DFT results

YCuAsP (P4/nmm); PET-OMAD-S (machine-learned potential); lowest q = 0 optical phonon frequency ν<sub>opt</sub> (minus sign if imaginary) 66.28 cm⁻¹
Pb<sub>2</sub>SnSSe<sub>2</sub> (P3m1, no. 156); PBE; lowest q = 0 optical phonon frequency ν<sub>opt</sub> (minus sign if imaginary) 14.07 cm⁻¹
InGaS3 (R3c); SevenNet-l3i5+D3(BJ) (machine-learned potential); lowest q = 0 optical phonon frequency ν<sub>opt</sub> (minus sign if imaginary) 49.76 cm⁻¹
Zn<sub>3</sub>SeTe<sub>2</sub> (P3m1, no. 156); Stillinger-Weber (force field); lowest q = 0 optical phonon frequency ν<sub>opt</sub> (minus sign if imaginary) 54.87 cm⁻¹
WMoC (P3m1, no. 156); PBEsol; lowest q = 0 optical phonon frequency ν<sub>opt</sub> (minus sign if imaginary) 163.9 cm⁻¹
Hf<sub>3</sub>Zr<sub>3</sub>SiC<sub>2</sub>N<sub>3</sub> (Cm, no. 8); PET-OMAD-S (machine-learned potential); lowest q = 0 optical phonon frequency ν<sub>opt</sub> (minus sign if imaginary) 103.6 cm⁻¹
germanium carbide (P-6m2, no. 187), two-dimensional structure, 1-layer; rev-vdW-DF2; lowest q = 0 optical phonon frequency ν<sub>opt</sub> (minus sign if imaginary) 286.1 cm⁻¹
HfTiNi<sub>2</sub>Sn<sub>2</sub> (Pmn2<sub>1</sub>, no. 31); PET-OMat-S (machine-learned potential); lowest q = 0 optical phonon frequency ν<sub>opt</sub> (minus sign if imaginary) 81.43 cm⁻¹
AgPbSn (Fmmm, no. 69); MACE-MPA-0 (machine-learned potential); lowest q = 0 optical phonon frequency ν<sub>opt</sub> (minus sign if imaginary) 33.35 cm⁻¹
Hf<sub>3</sub>TiS<sub>8</sub> (P2/m, no. 10); PET-MAD-S 1.6+D3(BJ) (machine-learned potential); lowest q = 0 optical phonon frequency ν<sub>opt</sub> (minus sign if imaginary) 60.57 cm⁻¹
InGaS<sub>2</sub> (P6<sub>3</sub>mc, no. 186); rVV10; lowest q = 0 optical phonon frequency ν<sub>opt</sub> (minus sign if imaginary) 20.67 cm⁻¹
NaSc2AgO4 (C2/m); PBEsol; lowest q = 0 optical phonon frequency ν<sub>opt</sub> (minus sign if imaginary) 46.24 cm⁻¹
L10 PdNi (P4/mmm, no. 123); RPBE; lowest q = 0 optical phonon frequency ν<sub>opt</sub> (minus sign if imaginary) 173.8 cm⁻¹
Sb<sub>4</sub>SSe<sub>3</sub>Te<sub>2</sub> (Cm, no. 8); SevenNet-0+D3(BJ) (machine-learned potential); lowest q = 0 optical phonon frequency ν<sub>opt</sub> (minus sign if imaginary) 31.88 cm⁻¹
Ru<sub>3</sub>Ga (P6<sub>3</sub>/mmc, no. 194); MACE-MPA-0 (machine-learned potential); lowest q = 0 optical phonon frequency ν<sub>opt</sub> (minus sign if imaginary) 52.22 cm⁻¹
CoCuGeSi (Pmn21); SevenNet-0 (machine-learned potential); lowest q = 0 optical phonon frequency ν<sub>opt</sub> (minus sign if imaginary) 82.87 cm⁻¹
SnSiO<sub>4</sub> (C222<sub>1</sub>, no. 20); MACE-MPA-0+D3(BJ) (machine-learned potential); lowest q = 0 optical phonon frequency ν<sub>opt</sub> (minus sign if imaginary) 66.69 cm⁻¹
Ga2Al2SiO8 (C2/m); PBEsol; lowest q = 0 optical phonon frequency ν<sub>opt</sub> (minus sign if imaginary) 107.3 cm⁻¹
RuCuAl<sub>4</sub> (R-3m, no. 166); PET-OMat-S (machine-learned potential); lowest q = 0 optical phonon frequency ν<sub>opt</sub> (minus sign if imaginary) 88.32 cm⁻¹
Al3N2P (Imm2); MACE-MPA-0+D3(BJ) (machine-learned potential); lowest q = 0 optical phonon frequency ν<sub>opt</sub> (minus sign if imaginary) 191.6 cm⁻¹
Ga<sub>2</sub>Al<sub>3</sub>P<sub>4</sub>As (Cm, no. 8); PBEsol; lowest q = 0 optical phonon frequency ν<sub>opt</sub> (minus sign if imaginary) 86.08 cm⁻¹
W3Ge2Si4 (Fmm2); SevenNet-0 (machine-learned potential); lowest q = 0 optical phonon frequency ν<sub>opt</sub> (minus sign if imaginary) 67.63 cm⁻¹
HfTiGe2Si2 (F222); PET-OMat-S (machine-learned potential); lowest q = 0 optical phonon frequency ν<sub>opt</sub> (minus sign if imaginary) 103.8 cm⁻¹
Mn<sub>2</sub>IrAu (P4/mmm, no. 123); PBEsol (remark: not the ground state); lowest q = 0 optical phonon frequency ν<sub>opt</sub> (minus sign if imaginary) 74.91 cm⁻¹
YSc<sub>3</sub>InN<sub>5</sub> (I4mm, no. 107); PET-OMat-S+D3(BJ) (machine-learned potential); lowest q = 0 optical phonon frequency ν<sub>opt</sub> (minus sign if imaginary) 100.7 cm⁻¹
Pd<sub>2</sub>Au<sub>3</sub>Ag (C2/m, no. 12); EAM (force field); lowest q = 0 optical phonon frequency ν<sub>opt</sub> (minus sign if imaginary) 67.03 cm⁻¹
PbSn<sub>4</sub>SeTe<sub>4</sub> (I4mm, no. 107); PBE; lowest q = 0 optical phonon frequency ν<sub>opt</sub> (minus sign if imaginary) -68.55 cm⁻¹
TiMo4 (Fmmm); PET-OMAD-S (machine-learned potential); lowest q = 0 optical phonon frequency ν<sub>opt</sub> (minus sign if imaginary) 88.35 cm⁻¹
Fe2PtNi (C2/m); PBE; lowest q = 0 optical phonon frequency ν<sub>opt</sub> (minus sign if imaginary) 116.0 cm⁻¹
Ag<sub>2</sub>Cu<sub>3</sub>Cl<sub>4</sub>Br (R3m, no. 160); PET-OMat-S (machine-learned potential); lowest q = 0 optical phonon frequency ν<sub>opt</sub> (minus sign if imaginary) 18.02 cm⁻¹
Fe<sub>2</sub>CoCu (Pmmm, no. 47); EAM (force field); lowest q = 0 optical phonon frequency ν<sub>opt</sub> (minus sign if imaginary) 92.27 cm⁻¹
Ru<sub>4</sub>CoNiAl<sub>6</sub> (Cmmm, no. 65); SevenNet-0 (machine-learned potential); lowest q = 0 optical phonon frequency ν<sub>opt</sub> (minus sign if imaginary) 75.46 cm⁻¹